FeB-type hafnium monosilicide (001) surface (space group Pnma), 7.8 Å thick film
functional: r²SCAN
calculated E<sub>gap</sub>: 0.00 eV

trigonal C3 N3 P2 Ti8 (space group P-3m1)
functional: MACE-MPA-0 (machine-learned potential)
bulk elastic modulus: 234 GPa

tetragonal Ag1 Al1 Ga2 La1 (100) surface (space group I-4m2), 8.5 Å thick film
functional: HSE
remark: doubtful: it includes the strain energy of another functional's geometry
γ<sub>surf</sub>: 1.25 J/m²

orthorhombic Cs1 Hg2 In1 Te4 (space group I222), neutral cesium vacancy (V<sub>Cs</sub>), periodic cell with 32 atoms
functional: r2SCAN+D3(BJ)-ATM
M<sub>tot</sub> per cell: 1 Bohr magnetons
largest local spin magnetic moment μ<sub>spin</sub>: 0.065 Bohr magnetons

kesterite CZGeS (space group I-4), indium substituting for germanium (In<sub>Ge</sub>), sublattice concentration 1/4
functional: r²SCAN
ΔE<sub>sub</sub>: -0.35 eV

SnGe (space group R-3m), Si substituting for Sn (next to 4 Ge), 1 in 16
functional: AM05
remark: doubtful: it includes the strain energy of another functional's geometry
ΔE<sub>sub</sub>: 0.28 eV

Y2GaTe (space group Cmcm)
functional: r2SCAN+SOC
electronic DOS in a window of about ±0.2 eV centered on the Fermi energy: 0.599 states/eV per atom

orthorhombic Be3 S2 Te2 Zn1 (space group Cmm2)
functional: HSE
calculated E<sub>gap</sub>: 2.18 eV

hexagonal Hf1 Zr2 (10-10) surface (space group P6/mmm), 17.1 Å thick film
functional: DFT-LDA
remark: doubtful: it includes the strain energy of another functional's geometry
γ<sub>surf</sub>: 2.26 J/m²

tetragonal As4 Ga1 In4 Sb1 (100) surface (space group I-4m2), 8.6 Å thick film
functional: r²SCAN
electron affinity: 3.99 eV

monoclinic Au2 Ge3 Sr2 (space group P2<sub>1</sub>/m), arsenic substituting for germanium (As<sub>Ge</sub>) (9-fold site), sublattice concentration 1/12
functional: GGA-PBEsol
ΔE<sub>sub</sub>: -0.32 eV

trigonal Br6 La1 Pu1 (space group P-3)
functional: PET-OMat-S (machine-learned potential)
isotropic aggregate V<sub>S</sub>: 1.541 km s⁻¹
Debye temperature from elastic wave velocities: 162.2 K

monoclinic Al1 Cu2 Mg9 Pd4 (space group Cm), middle dopant pair
functional: GGA-PBEsol
electronic DOS in a window of about ±0.4 eV centered on the Fermi energy: 0.339 states/eV per atom
binding energy E<sub>b</sub> of the defect pair (negative for attraction): 0.006 eV

orthorhombic Pd2 Sb1 Sr1 (100) surface (space group Pnma), 3.9 Å thick film
functional: HSE
calculated E<sub>gap</sub>: 0.00 eV

Sn2SbSe4 (space group Fdd2)
functional: r²SCAN
lattice parameter along the a axis: 13.95 Å
b: 13.97 Å
c: 8.221 Å
calculated density: 5.596 g cm⁻³
average distance from each atom to its closest neighbor: 2.776 Å
minimum interatomic distance: 2.727 Å

Sc6RuP2 (space group P-62m), (10-10) surface, 12.4 Å film
functional: r²SCAN
average distance from each atom to its closest neighbor: 2.688 Å
distance between the top and bottom atomic planes of the slab: 10.88 Å
minimum interatomic distance: 2.600 Å